Simulation summary

SevenNet-l3i5 (machine-learned potential) gives rhombohedral Li2NbO6P (space group #146) a V/N of 10.0 Å³/atom.

LDA predicts that hexagonal close-packed rhenium ((11-20) biaxial strain, ε_∥ = +3%, ε_⊥ = 0) (remark: doubtful) has an average Fermi velocity of 4.784 10⁵ m/s.